r2SCAN + spin-orbit coupling predicts that SnIn2ZnSb4 (I-42m) (remark: The undoped crystal's own electrons and holes change the coefficient by 10 μV/K or more up to 10¹⁹ per cm³ at 300 K, up to 10¹⁹ at 600 K and up to 10²⁰ at 900 K, and the second set's often at heavier doping and lower temperature too. Those values, of which some even have their sign reversed, hang on the gap, and on giving electrons and holes the same relaxation time. r2SCAN usually makes a gap too narrow. HSE06 gives these bands a gap of 0.22 eV) has an equilibrium electron-hole pair density of the undoped crystal at 300 K of 4e+17 per cm³, an equilibrium electron-hole pair density of the undoped crystal at 600 K of 3.4e+18 per cm³ and an equilibrium electron-hole pair density of the undoped crystal at 900 K of 1.1e+19 per cm³.
HSE06 + spin-orbit coupling predicts that 1T-HfS2 has an equilibrium electron-hole pair density of the undoped crystal at 900 K of 3.1e+15 per cm³.
HSE06 + spin-orbit coupling predicts that NaCuSe (P4/nmm) has an equilibrium electron-hole pair density of the undoped crystal at 600 K of 2.6e+14 per cm³ and an equilibrium electron-hole pair density of the undoped crystal at 900 K of 2.5e+16 per cm³.
r2SCAN + spin-orbit coupling predicts that Ga2Te2Se (Cc) has an equilibrium electron-hole pair density of the undoped crystal at 600 K of 1.1e+14 per cm³ and an equilibrium electron-hole pair density of the undoped crystal at 900 K of 2.3e+16 per cm³.
r2SCAN + spin-orbit coupling gives IrGa2 (Cmcm) (remark: The undoped crystal's own electrons and holes change the coefficient by 10 μV/K or more up to 10²¹ per cm³ at 300 K, up to 10²¹ at 600 K and up to 10²¹ at 900 K, and the second set's often at heavier doping and lower temperature too. Those values hang on the overlap, and on giving electrons and holes the same relaxation time. HSE06 gives these bands no gap) an equilibrium electron-hole pair density of the undoped crystal at 300 K of 6.9e+21 per cm³, an equilibrium electron-hole pair density of the undoped crystal at 600 K of 6.9e+21 per cm³ and an equilibrium electron-hole pair density of the undoped crystal at 900 K of 6.9e+21 per cm³.
r2SCAN + spin-orbit coupling gives MoO3 (Pc) an equilibrium electron-hole pair density of the undoped crystal at 900 K of 2.2e+16 per cm³.
r2SCAN + spin-orbit coupling gives CuAu-ordered CuInS2 (P-4m2) (remark: The undoped crystal's own electrons and holes change the coefficient by 10 μV/K or more up to 10¹⁹ per cm³ at 600 K and up to 10²⁰ at 900 K, and the second set's often at heavier doping and lower temperature too. Those values, of which some even have their sign reversed, hang on the gap, and on giving electrons and holes the same relaxation time. r2SCAN usually makes a gap too narrow. HSE06 gives these bands a gap of 1.12 eV) an equilibrium electron-hole pair density of the undoped crystal at 300 K of 1.7e+16 per cm³, an equilibrium electron-hole pair density of the undoped crystal at 600 K of 1.1e+18 per cm³ and an equilibrium electron-hole pair density of the undoped crystal at 900 K of 6.1e+18 per cm³.
r2SCAN + spin-orbit coupling gives BiLa3Te3 (R-3) (remark: The undoped crystal's own electrons and holes change the coefficient by 10 μV/K or more up to 10¹⁹ per cm³ at 600 K and up to 10²⁰ at 900 K, and the second set's often at heavier doping and lower temperature too. Those values, of which some even have their sign reversed, hang on the gap, and on giving electrons and holes the same relaxation time. r2SCAN usually makes a gap too narrow. HSE06 gives these bands a gap of 0.49 eV) an equilibrium electron-hole pair density of the undoped crystal at 300 K of 1.6e+16 per cm³, an equilibrium electron-hole pair density of the undoped crystal at 600 K of 2.1e+18 per cm³ and an equilibrium electron-hole pair density of the undoped crystal at 900 K of 1.7e+19 per cm³.
HSE06 + spin-orbit coupling predicts that ZnCu2SiSe3S (Cm) has an equilibrium electron-hole pair density of the undoped crystal at 900 K of 5.8e+14 per cm³.
r2SCAN + spin-orbit coupling predicts that ZrGeTe (P4/nmm) (remark: The undoped crystal's own electrons and holes change the coefficient by 10 μV/K or more up to 10²¹ per cm³ at 300 K, up to 10²¹ at 600 K and up to 10²¹ at 900 K, and the second set's often at heavier doping and lower temperature too. Those values, of which some even have their sign reversed, hang on the overlap, and on giving electrons and holes the same relaxation time. r2SCAN can close a real gap. HSE06 gives these bands no gap) has an equilibrium electron-hole pair density of the undoped crystal at 300 K of 7.5e+20 per cm³, an equilibrium electron-hole pair density of the undoped crystal at 600 K of 7.9e+20 per cm³ and an equilibrium electron-hole pair density of the undoped crystal at 900 K of 8.6e+20 per cm³.
r2SCAN + spin-orbit coupling predicts that Yb4As2O (I4/mmm) (remark: The undoped crystal's own electrons and holes change the coefficient by 10 μV/K or more up to 10²¹ per cm³ at 300 K, up to 10²¹ at 600 K and up to 10²¹ at 900 K, and the second set's often at heavier doping and lower temperature too. Those values, of which some even have their sign reversed, hang on the overlap, and on giving electrons and holes the same relaxation time. r2SCAN can close a real gap; The holes are so heavy that they may hop rather than move in bands, which the calculation assumes) has an equilibrium electron-hole pair density of the undoped crystal at 300 K of 3.4e+20 per cm³, an equilibrium electron-hole pair density of the undoped crystal at 600 K of 1.1e+21 per cm³ and an equilibrium electron-hole pair density of the undoped crystal at 900 K of 2e+21 per cm³.
r2SCAN + spin-orbit coupling gives AuNa2 (I4/mcm) (remark: The undoped crystal's own electrons and holes change the coefficient by 10 μV/K or more up to 10²¹ per cm³ at 300 K, up to 10²¹ at 600 K and up to 10²¹ at 900 K, and the second set's often at heavier doping and lower temperature too. Those values, of which some even have their sign reversed, hang on the overlap, and on giving electrons and holes the same relaxation time. r2SCAN can close a real gap) an equilibrium electron-hole pair density of the undoped crystal at 300 K of 2.9e+21 per cm³, an equilibrium electron-hole pair density of the undoped crystal at 600 K of 2.9e+21 per cm³ and an equilibrium electron-hole pair density of the undoped crystal at 900 K of 2.9e+21 per cm³.